Computed values

Li2GaB2 (R-3m) was studied in r2SCAN+rVV10, where its formation energy per atom equals -0.15 eV atom⁻¹.
Ca7LaPt2 (C2/m, No. 12) was studied in r2SCAN, where its mass per unit volume equals 3.59 g cm⁻³, its energy relative to the most stable decomposition products equals 40 meV atom⁻¹, its cohesive energy Ec equals 3.48 eV atom⁻¹ and its density of states at the Fermi level equals 0.83 per eV per atom.